rutile WO2 [P42/mnm], (110) surface, 10.5 Å film by r2SCAN → electron work function 4.91 eV; vs observed: WO2 (P21/c): work function = 4.95 eV
Ru₂GeSi [P2₁], (100) facet, film thickness 9.5 Å by PBE → electron work function 4.61 eV
Mo₅Ti [P2/m], (100) facet, film thickness 5.5 Å by PBE → electron work function 3.34 eV
fluorite-type nickel disilicide, (110) facet, film thickness 5.7 Å by PBEsol → electron work function 5.06 eV; vs observed: NiSi2 (Fm-3m): work function = 5.03 eV